DFT-r2SCAN gives an In atom (bonded to 5 O; 2.68 Å from the defect) (the higher in coupling of 2 such) at interstitial H (charge -1; as a hydroxyl; nearest metals Zn at 2.5 Å, Zn at 2.6 Å, Zn at 2.6 Å, In at 2.7 Å and In at 2.7 Å) in amorphous ternary oxide containing indium and zinc in a mole ratio of 1 to 2 (remark: such values missed their lab check, which had only other elements; a learned potential made the glass; it may ionize in a larger cell; metals trap two of the electrons, and in HSE06 such forms are almost never as stable as charge +1; includes a lasting rearrangement of the glass) a quadrupole coupling C_Q of ¹¹⁵In of 471 MHz and a field-gradient asymmetry η of 0.39.
HSE06-D3(BJ)//r2SCAN+rVV10 with a ωB97M-V cluster correction predicts that the etch step (*Ge)3GeBr + HCl(g) → (*Ge)2GeBrCl + *GeH (HCl breaking the Ge-Ge back bond) on Ge(111) with one Br bonded to every outermost Ge atom (A = 1.25 nm² per surface cell) (remark: not checked against measurements) has an adsorption energy before reaction (negative if bound) of -0.18 eV and a reaction energy (from the separated reactants to the product) of 1.74 eV.
PBEsol on HSE06 geometries predicts that Ir on Hf's site in monoclinic HfO2 in P21/c (charge -2, spin 1/2, about C1 symmetry, nucleus: Ir with 4 O at 1.93 to 2.08 Å and 1 Hf at 2.85 Å, part of the defect and with the most spin) (remark: transition-metal guests' couplings missed their lab check; this charge is never the stable one; the orbital term is left out, and may be large; the isotropic part lacks core polarization) has an axial ¹⁹³Ir hyperfine coupling b (A∥ = a + 2b) of -22.9 MHz.
r2SCAN-D4/SMD//B3LYP-D4 gives the scission of the Si-N bond of Si(OH)3-NHSi(OH)3 (a Si3N4 model cluster) by H2F3⁻ in aqueous solution (3 additional explicit water molecules, 1 M etchant, associative mechanism) (remark: this method missed its lab check; the change with temperature is unreliable; ωB97M-V's Si-N barriers are far below those from measured etch rates) a log10 of the Eyring rate per bond in s⁻¹ (80 °C, 1 mol/L of etchant) of 7.2.
DFT-r2SCAN predicts that Si on Ga's site next to a vacancy of Ga in wurtzite GaN in P63mc (in its lowest form at each charge) (remark: not checked against measurements) has a relaxation volume (charge -2, Fermi level at the valence band top) of -2.8 Å³, a relaxation volume (charge -2, Fermi level at the conduction band bottom) of -14.2 Å³, a slope of the formation energy with tensile biaxial strain in the (001) plane (charge -2, Fermi level at the valence band top) of 75 meV/%, a slope of the formation energy with tensile strain under uniaxial stress along [100] (charge -2, Fermi level at the valence band top, minimum over orientations) of 1 meV/% and a slope of the formation energy with tensile strain under uniaxial stress along [100] (charge -2, Fermi level at the valence band top, maximum over orientations) of 39 meV/%.
rev-vdW-DF2 gives an ordered monolayer of the thiol C12H23F3S (R-SH → RS* + ½ H2, R = 12,12,12-trifluorododecyl) on clean Pt(111) (Γ = 3.75 molecules nm⁻², 1/cell) (remark: this kind of calculation missed its lab check; such changes were mostly too negative) a change in work function on coating of -1.02 eV.
r2SCAN+rVV10 with PBEsol's Born charges and ε∞ predicts that a NaCl-type MgO–ZnO superlattice with (001) orientation (layering 2/1 (cation planes), stress-free, SG I4/mmm, pseudocubic frame with a ≤ b, single-domain, 0 K, clamped lattice) (remark: not checked against measurements; r2SCAN+rVV10 misses the rise in permittivity seen in real (Be,Mg)O films) has a mean static permittivity of 12.5, a static permittivity normal to the layers of 12.3, a static permittivity along a of 12.6, a static permittivity along b of 12.6 and a static permittivity along c of 12.3.
DFT-r2SCAN gives N on O's site next to Ti on Zr's site in monoclinic ZrO2 in P21/c (in its lowest form at each charge) (remark: not checked against measurements) a relaxation volume (charge +3, Fermi level at the valence band top) of -1.4 Å³, a relaxation volume (charge +3, Fermi level at the conduction band bottom) of -1.0 Å³, a slope of the formation energy with tensile biaxial strain in the (001) plane (charge +3, Fermi level at the valence band top) of 67 meV/% and a slope of the formation energy with tensile strain under uniaxial stress along [100] (charge +3, Fermi level at the valence band top) of 47 meV/%.
r2SCAN+rVV10//rev-vdW-DF2 gives acac loss from adsorbed IrO(acac), giving IrO* + acac*, on Ir(100) (acac: acetylacetonate) (remark: the same calculation in rev-vdW-DF2 missed its lab check; the barrier may be too low, as DFT didn't follow the whole path) an activation barrier from the adsorbed reactant of 1.08 eV.
RPBE//rev-vdW-DF2 gives a NbBr5 adsorbate on Si-terminated NbSi2(10-12) bearing 7.8 Cl atoms nm⁻² (lateral cell area: 1.53 nm²) (remark: the same calculation in rev-vdW-DF2 missed its lab check on clean surfaces; the surface itself rearranges; an adsorbed state may be short-lived; the layer has a lower arrangement that the search missed) an adsorption energy (negative if bound) of 0.32 eV.
r2SCAN+rVV10 predicts that a V atom (in C3H8O3V; bonded to 3 O, and to O of the surface) of the adsorbed product of the step O-VO(OiPr)2* + H2O → O-VO(OH)(OiPr)* + iPrOH (earlier: VO(OiPr)3 binds at O-H and loses OiPr as iPrOH) on α-cristobalite SiO2(101) with 4.9 single silanols per nm² (coverage 0.61 per nm²) (remark: the product may have lower forms) has a shortest bond length V-O of 1.60 Å, a longest bond length V-O of 1.77 Å, a bond length V-O (to the surface) of 1.78 Å and a height above the adsorbate-free surface's top heavy atom of 1.2 Å.
RPBE gives B segregant at the N-terminated Cu(111)/WC-type TaN(0001) coincidence interface (areal solute density 1/0.66 nm⁻², commensurate 4:3 surface cells, θ = 30°, ε(TaN) = -0.6%, -0.6%) (remark: the same calculation in r2SCAN missed its lab check; an idealized interface, with no sites tried inside the TaN; the fracture surfaces are metastable) a Rice-Wang change in the work of separation per solute atom (negative if embrittling) (solute on the Cu fracture surface) of 1.15 eV.
r2SCAN+rVV10 gives B at the Bi position (B_Bi) in BiSbTe3 in P2/m (chemically ordered alloy) a distance from the B atom to its nearest neighbour, Te (charge 0) of 2.17 Å and a displacement of the B atom from the lattice site (charge 0) of 1.24 Å.
ωB97X-D3(BJ) gives the gas-phase protolysis W((CH3)3CN)2(N(CH3)2)2 + HI → W((CH3)3CN)2(N(CH3)2)I + HN(CH3)2 a W-N distance (reacting bond in the first reactant) of 1.97 Å, a W-N Mayer bond order (reacting bond in the first reactant) of 1.06, a Hirshfeld charge on the W in the first reactant of 0.65 e, a H-I distance (reacting bond in the second reactant) of 1.61 Å and a H-I Mayer bond order (reacting bond in the second reactant) of 0.99.
r2SCAN+rVV10 predicts that the etch step (*NH)2(*O)Si(OH) + H2O(g) → (*NH)2Si(OH)2 + *OH (H2O breaking the Si-O back bond) on amorphous Si2N2O with NH2, OH and NH surface densities of 1.7, 3.4 and 3.4 nm⁻², respectively (central Si with r(Si–O) = 1.62, 1.66 Å and r(Si–N) = 1.70, 1.73 Å before reaction, scissile bond 1.66 Å, A_cell = 1.18 nm²) (remark: this method missed its lab check on barriers; a lower path may exist; its edge-sharing tetrahedra may be unusually reactive; one patch of a glass that a learned potential made; one site of one small amorphous model; the surface is metastable, as it has a lower form) has an activation barrier (from the adsorbed state) of 2.19 eV, a transition-state energy (relative to the separated reactants) of 1.45 eV and a reverse barrier of 1.98 eV.
r2SCAN+rVV10 predicts that tetragonal ZrO2:Ca,W (P42/nmc, 3.12% Ca and 3.12% W relative to all cations) (cell and ions relaxed to zero stress, single Zr30CaWO64 SQS cell) has a mean Born effective charge of Ca of 2.52 e, a mean Born effective charge of Zr of 5.45 e, a mean Born effective charge of W of 6.19 e and a mean Born effective charge of O of -2.69 e.